Calculated properties

r²SCAN (Freysoldt) run on four-coordinate vacancy next to Y in HfO2 (Δμ(O) = −3 eV) finished: thermal trap depth of the first electron = 2.03 eV, relaxation energy for the first trapped electron = 1.05 eV, correlation energy (U) = 0.662 eV